{"compound": "Mg₃Cd₃SeTe₅", "space_group": "Cm", "method": "PBEsol", "average bond length from Cd to its 4 closest atoms [Å]": 2.782, "average bond length from Mg to its 4 closest atoms [Å]": 2.758}
{"compound": "Pb₂CdHg₃Se₂Te₄", "space_group": "Cm", "method": "r²SCAN", "average bond length from Cd to its 4 closest atoms [Å]": 2.832, "average bond length from Hg to its 4 closest atoms [Å]": 2.886}
{"compound": "Cd3FeO4", "space_group": "Fmmm", "method": "PBE", "remark": "not the ground state", "average bond length from Cd to its 4 closest atoms [Å]": 2.272}
{"compound": "Zn2CdGa2GeO8", "space_group": "Cm", "method": "PBE", "average bond length from Cd to its 4 closest atoms [Å]": 2.179, "average bond length from Zn to its 4 closest atoms [Å]": 2.062}